DFT results

Within B3LYP-D4/C-PCM, the first intermediate in the aqueous cleavage of the Ge-Si bond of GeH3-SiH3 (a cluster model of SiGe) by F⁻ (3 further explicit waters, etchant at 1 mol/L, direct path with no adduct; at this point: with the bond broken and a new group on the center) is found to have a Ge–Si distance to the leaving group of 3.550 Å, a new Ge–F bond length of 1.855 Å and an angle θ between the newly formed bond and the bond to the leaving group (LG) of 163 deg.
the second intermediate in the cleavage of the Ge–Si bond of the SiGe cluster model Ge(GeH3)2(OH)-SiH3 by OH⁻ in aqueous solution (3 further explicit waters, etchant at 1 mol/L, associative path; at this point: with the bond broken and a new group on the center) was studied in B3LYP-D4/C-PCM, where its Ge–Si distance to the leaving group equals 4.232 Å.
intermediate 1 in the scission of the Ge-Si bond of SiGe (cluster model Ge(OH)3-SiH3) by HF in an aqueous medium (3 further explicit waters, etchant at 1 mol/L, associative path; at this point: adduct) was studied in B3LYP-D4/C-PCM, where its Ge–Si distance to the leaving group equals 2.392 Å, its new Ge–F bond length equals 1.969 Å and its angle θ between the newly formed bond and the bond to the leaving group (LG) equals 87 deg.
Within B3LYP-D4/C-PCM, the second transition state in the aqueous oxidation of the Ge-Si bond of Ge(OH)3-SiH3 (a cluster model of SiGe) by HO2⁻ (3 further explicit waters, etchant at 1 mol/L, multistep oxidation; at this point: Ge-Si breaks) is found to have a Ge–Si distance to the leaving group of 2.636 Å and a magnitude of the imaginary wavenumber of 111 cm⁻¹.